DFT results

With r2SCAN, we obtain for orthorhombic SrCu2GeSe4 [No. 40] an electron mass in the lightest direction of 0.43 mₑ, an electron mass in the heaviest direction of 1.18 mₑ, an electrons' distance to the next band at their edge of 0.74 eV, an electrons' least distance to the next band, among the states near their edge of 0.49 eV, a distance from the electrons' edge to the other spin's of 0.00 eV and a hole mass in the lightest direction of 0.44 mₑ.
With r2SCAN, we obtain for orthorhombic IrAsS [No. 29] an electron mass in the lightest direction of 0.65 mₑ, an electron mass in the heaviest direction of 0.73 mₑ, an electrons' distance to the next band at their edge of 0.81 eV, an electrons' least distance to the next band, among the states near their edge of 0.67 eV, a distance from the electrons' edge to the other spin's of 0.00 eV and a hole mass in the lightest direction of 0.75 mₑ.